{"formula": "rhombohedral HgZnSeTe", "sg": "R3m, rhombohedral", "xc": "r²SCAN", "remark": "doubtful: it includes the strain energy of another functional's geometry", "E_form [eV atom⁻¹]": -0.41}
{"formula": "trigonal PtS2 (platinum disulphide)", "sg": "P-3m1, trigonal", "xc": "PBE+D3(BJ)", "E_form [eV atom⁻¹]": -0.46, "experiment": "formation enthalpy -108.8 kJ/mol, or -0.3759 eV/atom"}
{"formula": "tetragonal CdIn2Se4 (cadmium indium selenide)", "sg": "P-42m, tetragonal", "xc": "LDA", "E_form [eV atom⁻¹]": -0.54}
{"formula": "monoclinic Sc4InAl3N8", "sg": "P2/m, monoclinic", "xc": "GGA-PBE", "remark": "doubtful: it includes the strain energy of another functional's geometry", "E_form [eV atom⁻¹]": -1.43}